- OH-terminated amorphous MoO3 (4.1 groups/nm², a model for natively oxidized Mo) relative to OH-terminated amorphous HfO2 (6.7 groups/nm²), initial uptake of tetrakis(dimethylamido)hafnium after the inhibitor trimethoxy(propyl)silane (100 Pa; a layer with a one-molecule gap in each cell wherever it stays), p_precursor = 10 Pa: transition-state theory on HSE06-D3(BJ)//r2SCAN+rVV10 (no better than guessing on published processes) (remark: r2SCAN+rVV10 missed its lab check on sticking probabilities; first steps on ideal surfaces, not a film's selectivity; one patch of a glass that a learned potential made; the limits are for a further step that takes 1 s or no time; this approach missed its lab check on selectivity; uptake on oxidised Mo is rough) lower bound of log10 of the oxidized-Mo-to-HfO2 uptake-rate ratio at 150 °C 4.8, upper bound of the log10 uptake-rate ratio of oxidised Mo to HfO2 at 150 °C 11.4